First-principles data

| Formula | System | Functional | Defect's donor level, below the conduction-band bottom [eV] | Defect's acceptor level, above the valence-band top [eV] | Defect's deepest level, from the nearer band edge [eV] |
|---|---|---|---|---|---|
| chalcopyrite copper aluminum diselenide | selenium vacancy | r2SCAN+rVV10, against HSE06's band edges | 2.05 | 1.59 | 0.74 |